Calculations on KCoFe2Br8 (space group P1) with r2SCAN+U+rVV10 yield a nearest neighbours (Fe–Br) of 2.32 Å, a nearest neighbours (Co–Br) of 2.50 Å and a nearest neighbours (K–Br) of 3.21 Å.
With r2SCAN+rVV10, we obtain for K2Nd2PaSe6 (potassium neodymium protactinium selenide) (space group C2/m, monoclinic) (remark: 4f levels left out) an energy above hull of 23 meV/atom, a density of 4.94 g/cm³, a net moment without 4f moments of 1 μB per formula unit and a formation energy with spin-orbit coupling of -1.895 eV/atom.
Calculations on Ca4Pt7Ge6 (calcium platinum germanide) (space group Im-3m, cubic) with r2SCAN meta-GGA yield a states at Fermi level with spin-orbit coupling of 0.32 per eV per atom.
With r2SCAN+U+rVV10, we obtain for Cs2FeI4 (space group P21/m) a mean Bader basin volume (Cs) of 41.1 Å³, a mean Bader basin volume (Fe) of 15.7 Å³ and a mean Bader basin volume (I) of 55.2 Å³.
With r2SCAN+rVV10, we obtain for Ba8PdAu3 (space group R-3m) a states at the Fermi level of 0.81 per eV per atom.
Calculations on Y2PtCu3Al4 (space group P-4m2) with r2SCAN meta-GGA yield a unscreened plasma energy of free electrons of 5.27 eV, a least unscreened plasma energy over polarisations of 4.27 eV, a lowest plasmon of 14.32 eV, a plasmonic quality −ε1/ε2 at 633 nm of 0.97, a sunlight absorbed by an opaque piece of 34 % and a daylight through a 10 nm film of 45 %.
With r2SCAN+rVV10, we obtain for the Ca-Pd-Bi compound Ca4Pd3Bi8 (space group P-4m2, tetragonal) a formation energy of -0.58 eV per atom.
Calculations on TiNiAs (titanium nickel arsenide) (space group Pnma, orthorhombic) with r2SCAN meta-GGA yield a mean Bader basin volume (Ti) of 10.4 Å³, a mean Bader basin volume (Ni) of 12.2 Å³ and a mean Bader basin volume (As) of 18.2 Å³.
With r2SCAN+rVV10, we obtain for BeSe2O5 (space group P-1, triclinic) a nearest neighbours (Be–O) of 1.62 Å and a nearest neighbours (Se–O) of 1.66 Å.
With r2SCAN meta-GGA, we obtain for Pd5SnP (palladium tin phosphide) (space group P4/mmm, tetragonal) a shear modulus of 44.0 GPa, a Young's modulus of 122 GPa, a Poisson ratio of 0.38, a density of 10.4 g/cm³, a hydrostatic bulk modulus of 171 GPa and a universal anisotropy index of 0.51.
With r2SCAN+U, we obtain for Mg2FeTa2O8 (magnesium iron tantalum oxide) (space group C2/c, monoclinic) a mean Bader charge (Mg) of 1.76 e, a mean Bader charge (Fe) of 1.55 e, a mean Bader charge (Ta) of 2.97 e and a mean Bader charge (O) of -1.38 e.
Calculations on TaNb6Sb (space group Amm2) with r2SCAN meta-GGA yield an electrons per atom (filled shells, Sb 5p) of 3.4 and a band centre from the Fermi level (filled shells, Sb 5p) of -4.36 eV.
With r2SCAN+rVV10, we obtain for BaSnTe2F (space group P4/nmm, tetragonal) a formation energy of -1.77 eV per atom.
Calculations on La2Pd6AlB (lanthanum palladium aluminum boride) (space group R-3m, rhombohedral) with r2SCAN meta-GGA yield a field gradient Vzz (La) of 0.42 ×10²¹ V/m², a field gradient's asymmetry (La) of 0.00, a quadrupole coupling size (La) of 2.12 MHz, a highest NQR line (La) of 0.453 MHz, a field gradient Vzz (Pd) of 9.80 ×10²¹ V/m² and a field gradient's asymmetry (Pd) of 0.87.
Calculations on C10H10N2O6 (space group P21/c, monoclinic) with r2SCAN+rVV10 shifted to the HSE06 gap yield a refractive index at long wavelengths of 1.82, an electronic permittivity of 3.31, a refractive index at 589 nm of 1.91, a birefringence at long wavelengths of 0.589, a birefringence at 589 nm of 0.729 and an onset of direct absorption at 1 per μm of 2.75 eV.
Calculations on Mg2Co5CuB2 (space group Pbam) with r2SCAN meta-GGA yield a formation energy of -0.04 eV per atom.
With r2SCAN+rVV10, we obtain for K2LaSmS4 (potassium lanthanum samarium sulfide) (space group P2/m, monoclinic) a distance to the next valence band of 0.00 eV.
Calculations on Ca2Pd6B (calcium palladium boride) (space group Fm-3m, cubic) with r2SCAN meta-GGA yield an interband ε2 (0.5 eV) of 17, an interband ε2 (0.75 eV) of 4.7, an interband ε2 (1 eV) of 13, an interband ε2 (1.25 eV) of 31, an interband ε2 (1.5 eV) of 34 and an interband ε2 (2 eV) of 18.
With r2SCAN+rVV10, we obtain for SrHgPaBr6 (strontium mercury protactinium bromide) (space group P-31c, trigonal) an other spins edge below the valence band top of 0.50 eV and an other spins edge above the conduction band bottom of 0.45 eV.
Calculations on Rb2Pm2HfSe6 (rubidium promethium hafnium selenide) (space group C2/m, monoclinic) with r2SCAN+rVV10 yield a volume of 32.3 Å³ per atom.
With r2SCAN meta-GGA, we obtain for La2Pt3P (space group Fmmm) a unscreened plasma energy of free electrons of 2.17 eV, a least unscreened plasma energy over polarisations of 2.04 eV, a lowest plasmon of 13.02 eV, a plasmonic quality −ε1/ε2 at 633 nm of 0.07, a sunlight absorbed by an opaque piece of 47 % and a daylight through a 10 nm film of 32 %.
With r2SCAN+rVV10, we obtain for K2Ca2BiP (space group P4mm) a nearest neighbours (Ca–P) of 2.91 Å, a nearest neighbours (Ca–Bi) of 3.16 Å, a nearest neighbours (K–Bi) of 3.39 Å and a nearest neighbours (K–P) of 3.44 Å.
Calculations on the Pu-Au-Bi compound PuAuBi2 (space group P4/nmm, tetragonal) with r2SCAN+rVV10 yield a nearest neighbours (Au–Bi) of 2.97 Å, a nearest neighbours (Pu–Au) of 3.25 Å and a nearest neighbours (Bi–Bi) of 3.26 Å.
With HSE06 hybrid DFT, we obtain for HfTi2Se6 (space group P-31m) a calculated band gap of 0.35 eV.
With r2SCAN meta-GGA, we obtain for HfNbO4 (hafnium niobium oxide) (space group Cmmm, orthorhombic) an energy above hull of 97 meV/atom, a cohesive energy of 7.23 eV/atom, a density of 7.56 g/cm³ and a formation energy with spin-orbit coupling of -3.198 eV/atom.
With r2SCAN+U+rVV10, we obtain for TiGeO3 (space group I4/m, tetragonal) a mean Bader basin volume (Ti) of 7.0 Å³, a mean Bader basin volume (Ge) of 19.6 Å³ and a mean Bader basin volume (O) of 13.2 Å³.
Calculations on ordered Hf0.5Zr0.5Ir (space group Cmcm, orthorhombic) with r2SCAN meta-GGA yield a nearest neighbours (Hf–Ir) of 2.69 Å and a nearest neighbours (Zr–Ir) of 2.72 Å.
With r2SCAN meta-GGA, we obtain for SrRuRhAs2 (space group I-4m2) a reflectance (450 nm) of 42 %, a reflectance (550 nm) of 44 %, a reflectance (633 nm) of 47 % and a reflectance (650 nm) of 47 %.
Calculations on MgPu2Br6 (space group C2/m) with r2SCAN+rVV10 yield a site moments (Pu) of 5.26 μB.
With r2SCAN meta-GGA, we obtain for Sr2Zn3AlSi4 (strontium zinc aluminum silicide) (space group P-4m2, tetragonal) an interband ε2 (3 eV) of 25 and an interband ε2 (5 eV) of 7.1.
Calculations on KCrZrS4 (potassium chromium zirconium sulfide) (space group Pm, monoclinic) with r2SCAN shifted to the HSE06 gap yield a refractive index at 589 nm (nearly perpendicular to the ab plane) of 2.41, a refractive index at 589 nm (at 3° from a) of 3.07 and a refractive index at 589 nm (along b) of 3.42.
With r2SCAN meta-GGA, we obtain for SrEuZrTiO6 (space group F-43m, cubic) a formation energy of -3.48 eV per atom.